{"compound": "Langmuir–Hinshelwood step NH3* + Cl* → NH2* + HCl* on the (111) surface of Ir precovered with 7.8 Cl per nm²", "system": "slab area 1.03 × 10⁻¹⁴ cm² per cell", "method": "r²SCAN+rVV10//rev-vdW-DF2", "remark": "not checked against measurements; the layer rearranges into a higher form than its reference, and a lower one may exist; the search may have missed a lower arrangement of the layer", "ΔrE for separately adsorbed species [eV]": 1.59}